Simulation summary

With r2SCAN, we obtain for Fe2TaGe (Fm-3m) a 3d-projected local density of states at the Fermi level per eV per iron atom of 0.36, a 5d-projected local density of states at the Fermi level per eV per tantalum atom of 0.13, a 4s-projected local density of states at the Fermi level per eV per germanium atom of 0.009 and a 4p-projected local density of states at the Fermi level per eV per germanium atom of 0.10.